1. Li3 S4 V1 in I-42m: r2SCAN (remark: without LO-TO splitting) highest phonon wavenumber at q = 0 (without LO–TO splitting) 480 cm-1
2. Rb2AuICl6 in Cmmm: r²SCAN+rVV10 (remark: without LO-TO splitting) highest phonon wavenumber at q = 0 (without LO–TO splitting) 361 cm-1
3. spinel Lu2MgSe4: r²SCAN+rVV10 (remark: without LO-TO splitting) highest phonon wavenumber at q = 0 (without LO–TO splitting) 270 cm-1
4. Al1 Bi1 O6 W1 in P312: HSE06 (remark: without LO-TO splitting) highest phonon wavenumber at q = 0 (without LO–TO splitting) 833 cm-1
5. monoclinic lithium metavanadate in C2/c: r2SCAN (remark: without LO-TO splitting) highest phonon wavenumber at q = 0 (without LO–TO splitting) 1007 cm-1
6. F3 Na11 Te4 in I-4m2: r2SCAN (remark: without LO-TO splitting) highest phonon wavenumber at q = 0 (without LO–TO splitting) 298 cm-1
7. ordered Sr0.5Ca0.5ZrO3 in Pmc2_1: r2SCAN (remark: without LO-TO splitting) highest phonon wavenumber at q = 0 (without LO–TO splitting) 778 cm-1
8. Sr2ZrTeO6 in C2/m: r2SCAN (remark: without LO-TO splitting) highest phonon wavenumber at q = 0 (without LO–TO splitting) 708 cm-1
9. KScO2 in R-3m: r2SCAN (remark: without LO-TO splitting) highest phonon wavenumber at q = 0 (without LO–TO splitting) 534 cm-1
10. barium azide in C2/m: HSE06 (remark: without LO-TO splitting) highest phonon wavenumber at q = 0 (without LO–TO splitting) 2220 cm-1
11. Ga1 Ge1 P1 Si1 in R3m: HSE06 (remark: without LO-TO splitting) highest phonon wavenumber at q = 0 (without LO–TO splitting) 479 cm-1
12. lithium hexafluorobismuthate in R-3: r2SCAN (remark: without LO-TO splitting) highest phonon wavenumber at q = 0 (without LO–TO splitting) 559 cm-1
13. Tl2SrO2 in R-3m: r2SCAN (remark: without LO-TO splitting) highest phonon wavenumber at q = 0 (without LO–TO splitting) 425 cm-1
14. C4 Cl2 Hg2 N4 Zn3 in Cm: r²SCAN+rVV10 (remark: without LO-TO splitting) highest phonon wavenumber at q = 0 (without LO–TO splitting) 2280 cm-1
15. Na5CuO2Te in P4/mmm: r2SCAN (remark: without LO-TO splitting) highest phonon wavenumber at q = 0 (without LO–TO splitting) 649 cm-1
16. Ac2 O9 Zr3 in P-3c1: r2SCAN (remark: without LO-TO splitting) highest phonon wavenumber at q = 0 (without LO–TO splitting) 836 cm-1
17. Pb1 Si1 Te3 in Cmc2_1: r²SCAN+rVV10 (remark: without LO-TO splitting) highest phonon wavenumber at q = 0 (without LO–TO splitting) 371 cm-1
18. Ga1 In1 Se4 Zn1 in I-4: r²SCAN+rVV10 (remark: without LO-TO splitting) highest phonon wavenumber at q = 0 (without LO–TO splitting) 263 cm-1
19. B2 K1 Nb1 O6 in Cc: r²SCAN+rVV10 (remark: without LO-TO splitting) highest phonon wavenumber at q = 0 (without LO–TO splitting) 1422 cm-1
20. lakargiite (calcium zirconate): HSE06 (remark: without LO-TO splitting) highest phonon wavenumber at q = 0 (without LO–TO splitting) 782 cm-1
21. KNa2B3O6 in P-1: r2SCAN (remark: without LO-TO splitting) highest phonon wavenumber at q = 0 (without LO–TO splitting) 1563 cm-1
22. Ca2 Sb1 Te4 Tl1 in Cmmm: LDA (remark: without LO-TO splitting) highest phonon wavenumber at q = 0 (without LO–TO splitting) 197 cm-1
23. zircon-type scandium phosphate: r2SCAN (remark: without LO-TO splitting) highest phonon wavenumber at q = 0 (without LO–TO splitting) 1081 cm-1
24. strontium orthovanadate in R-3m: r2SCAN (remark: without LO-TO splitting) highest phonon wavenumber at q = 0 (without LO–TO splitting) 900 cm-1